Compound, System, lab value, Method, Remark, Result
Ti on a 4H-SiC(0001) substrate, -, "Ti on SiC (4H): Schottky barrier for electrons = 1.1 eV ((0001) face, as deposited, I-V), Schottky barrier for holes = 1.94 eV ((0001) face, p-type, ideality 1.07, I-V)", r2SCAN with HSE06 band edges, this method failed its lab check, Ec − EF at the interface 1.20 eV; EF − Ev at the interface 1.94 eV
MoSi₂ on a 4H-SiC(0001) substrate, -, -, r²SCAN, -, γ_int 2.50 J/m2
InAsP (43.75% P)/InAlAs (81.25% In) heterostructure on a (001) In₀.₈₇₅Ga₀.₁₂₅As substrate, -, -, HSE06+SOC, -, electron barrier from the first layer into the second layer 0.044 eV; hole barrier from the first layer into the second layer -0.061 eV; calculated energy gap of the first layer 0.695 eV; calculated energy gap of the second layer 0.679 eV
amorphous Sc2O3 on monolayer MoS2, -, -, r2SCAN with hybrid band edges, a learned potential made the glass; this method failed its lab check, conduction band discontinuity (insulator minus the semiconductor) 2.742 eV; valence band discontinuity (barrier for holes from the semiconductor into the insulator) 0.947 eV
"SiO₂/Si(001):In_Si, interface site, rough model", 0.42×10¹⁴ per cm², -, r²SCAN, includes band bending; an idealized interface; this method failed its lab check, dopant-induced potential step at the SiO₂/Si interface (positive when SiO₂ bands rise relative to Si) 0.16 eV
Al₀.₉Ta₀.₁O₁.₆/4H-SiC heterojunction, -, -, dielectric-dependent PBE0, a learned potential made the glass, calculated band gap of the dielectric 7.154 eV
Zr₅Si₃ on an AlGaSb₂(110) substrate, -, -, r2SCAN with HSE06 band edges, this method failed a lab check: a barrier's change between two contacts on one III–V crystal; this method failed a lab check: a barrier's change between two nitrides or other such compounds on Si or Ge, Ec − EF at the interface 0.11 eV; EF − Ev at the interface 0.73 eV
TiGa3 on Ge(110), -, -, r²SCAN, -, γ_int 0.96 J/m2
YPd₃ on a Si(111) substrate, -, -, r2SCAN with HSE06 band edges, this method failed its lab check, Ec − EF at the interface 0.55 eV; EF − Ev at the interface 0.57 eV
Ta₀.₈Nd₀.₂O₂.₃/4H-SiC heterojunction, -, -, r²SCAN, a learned potential made the glass, density of the dielectric 7.244 g/cm3; electronic dielectric constant of the gate insulator 4.042
Lu on an AlGaAs₂(110) substrate, -, -, r2SCAN with HSE06 band edges, this method failed a lab check: a barrier's change between two contacts on one III–V crystal; this method failed a lab check: a barrier's change between two nitrides or other such compounds on Si or Ge, Ec − EF at the interface 0.64 eV; EF − Ev at the interface 1.09 eV
YSe(100)/RbSmSe₂(101̄1) junction, -, -, r2SCAN+rVV10, -, d_min (film–substrate) 2.89 Å; interfacial dipole 0.43 eV
DyH₂(110)/FeS₂(100) junction, -, -, r2SCAN+rVV10, this method failed a lab check: work of separation, interface separation energy 2.34 J/m2
Hf₀.₇Ca₀.₃O₁.₇/GaN heterojunction, -, -, dielectric-dependent PBE0, a learned potential made the glass, calculated band gap of the dielectric 6.315 eV
ZrSi(001)/Si(111) contact with Sb dopant atoms on interfacial Si sites, 1.95×10¹⁴ per cm², -, HSE, the contact is strongly strained; an idealized interface; the same calculation in r2SCAN failed its lab check, "relative energy E_rel on an interior Si lattice site (main interface site taken as zero) 1.04 eV; solute energy relative to the main interface site (Si site, third atomic layer on the Si side) 0.75 eV; energy difference ΔE for Si-site substitution in the first Si atomic layer, measured from the main interface site 0.00 eV; energy change on moving the impurity from the main interface site to the Si site in the bulk of ZrSi 1.46 eV"
SrSn(001) contact to Na₂Se(110), -, -, r2SCAN+rVV10 with HSE06 band edges, this method failed a lab check: a barrier's change between two metals on one substrate, Ec − EF at the interface 0.41 eV; EF − Ev at the interface 2.54 eV